bismuth tantalum oxide Bi7Ta3O18 (C2/m) / r²SCAN with the gap of HSE06, with independent particles / film's extinction coefficient k at 532 nm: 0.00 / film's refractive index n at 532 nm: 2.43
KNaTeO3 (P-3) / r²SCAN with the gap of HSE06, with independent particles / film's extinction coefficient k at 532 nm: 0.00 / film's refractive index n at 532 nm: 1.80